Calculated properties

crystal  space group  case  theory  remark  result
GaAl2P2As  I-4m2  +1.5% uniaxial strain along [110]  GFN1-xTB (tight binding)  -  energy relative to the unstrained structure 0.993 meV atom⁻¹; applied uniaxial stress (σ > 0 for tension) 0.991 GPa
InGaAl2P4  Amm2  +1% biaxial strain in the (001) plane  PET-OMAD-S (machine-learned potential)  -  energy relative to the unstrained structure 1.400 meV atom⁻¹; average in-plane stress (tensile positive) 1.035 GPa
Ti₂Ge₅C₇  R3m  -1.2% biaxial strain in the (0001) plane  GFN1-xTB (tight binding)  -  energy relative to the unstrained structure 3.834 meV atom⁻¹; average in-plane stress (tensile positive) -4.295 GPa
CaWO₄  P2/c  +1.6% biaxial strain in the (100) plane, other dimensions held  r²SCAN  -  energy relative to the unstrained structure 4.703 meV atom⁻¹; average in-plane stress (tensile positive) 3.567 GPa
RbNa₂SbO₄  I-42m  +1% biaxial strain in the (001) plane  r²SCAN  -  energy relative to the unstrained structure 0.947 meV atom⁻¹; average in-plane stress (tensile positive) 0.890 GPa
InGa₃As₂Sb₂  R3m  -1.5% biaxial strain in the (11-20) plane  r²SCAN  -  energy relative to the unstrained structure 4.479 meV atom⁻¹; average in-plane stress (tensile positive) -1.826 GPa
CsRb2MgBr5  Immm  -1.5% biaxial strain in the (100) plane  PET-MAD-S 1.6+D3(BJ) (machine-learned potential)  -  energy relative to the unstrained structure 2.229 meV atom⁻¹; average in-plane stress (tensile positive) -0.672 GPa
FrTl₂NbS₄  I-42m  -0.8% uniaxial strain along [110]  r²SCAN  -  energy relative to the unstrained structure 0.024 meV atom⁻¹; applied uniaxial stress (σ > 0 for tension) -0.030 GPa
InSe  C2/m  +1.5% biaxial strain in the (100) plane, other dimensions held  r2SCAN+rVV10  doubtful: it relaxed to a cell whose proportions differ from the given one's by over 8%  energy relative to the unstrained structure 2.920 meV atom⁻¹; average in-plane stress (tensile positive) 1.120 GPa
HfAuGa  F-43m  +3% biaxial strain in the (001) plane  PBEsol  -  energy relative to the unstrained structure 17.34 meV atom⁻¹; average in-plane stress (tensile positive) 4.762 GPa
Na₄ZnAs₂  R-3m  -1.6% biaxial strain in the (0001) plane  PBEsol  -  energy relative to the unstrained structure 2.334 meV atom⁻¹; average in-plane stress (tensile positive) -0.908 GPa
Rb₂ZrCl₂Br₄  C2/m  -1% uniaxial strain along [010]  r²SCAN  -  energy relative to the unstrained structure 0.282 meV atom⁻¹; applied uniaxial stress (σ > 0 for tension) -0.282 GPa